DFT results

According to PBEsol, Ti₂Bi in I4/mmm, no. 139 (8 GPa) has a volume of 18.3 Å³/atom.